crystal; system; functional; remark; dissociation energy D_0 [eV]
reaction Ru(C2H4)(CO)4⁺(g) → Ru(CO)4(g) + C2H4⁺(g); -; ωB97M-V//ωB97X-D3(BJ); not checked against measurements; 4.11
H atom loss from gas-phase PbH4⁻ to give PbH3⁻; -; ωB97M-V//ωB97X-D3(BJ); "not checked against measurements; the ion is at best metastable"; 0.56
the gas-phase dissociation SiCl3(NH3)⁺ → SiCl2(NH3) + Cl⁺; -; ωB97M-V//ωB97X-D3(BJ); not checked against measurements; 9.95
gas-phase F-loss channel [CF3CH2CHF2]⁺ → [CHF2CH2CF2]⁺ + F; parent molecule: 1,1,1,3,3-pentafluoropropane; ωB97M-V//ωB97X-D3(BJ); "not checked against measurements; the ion is at best metastable"; 1.34
the gas-phase dissociation PHEt⁺ (rearranged) → PEt⁺ + H; -; ωB97M-V//ωB97X-D3(BJ); not checked against measurements; 3.41
the gas-phase dissociation SiF2ClI⁻ → SiFClI + F⁻; -; ωB97M-V//ωB97X-D3(BJ); not checked against measurements; 4.26
gas-phase H-loss channel [SiH(NiPr2)]⁺ → [Si(NiPr2)]⁺ + H; -; ωB97M-V//ωB97X-D3(BJ); not checked against measurements; 1.19
TeOF3⁺ → O⁺ + TeF3 in the gas phase; -; ωB97M-V//ωB97X-D3(BJ); "not checked against measurements; a ground state's spin is unsure"; 5.73
gas-phase dissociation TeMe(SMe)⁺ → Te(SMe)⁺ + CH3; -; ωB97M-V//ωB97X-D3(BJ); "not checked against measurements; a ground state's spin is unsure"; 2.69
reaction AlCl(NiPr2)⁺(g) → AlCl⁺(g) + NiPr2(g); -; ωB97M-V//ωB97X-D3(BJ); not checked against measurements; 4.87
gas-phase dissociation InH2Me⁺ → InH2⁺ + CH3; -; ωB97M-V//ωB97X-D3(BJ); not checked against measurements; 0.69
gas-phase dissociation i-C4H10⁺ → iBu⁺ (rearranged) + H; parent molecule: isobutane; ωB97M-V//ωB97X-D3(BJ); not checked against measurements; 0.43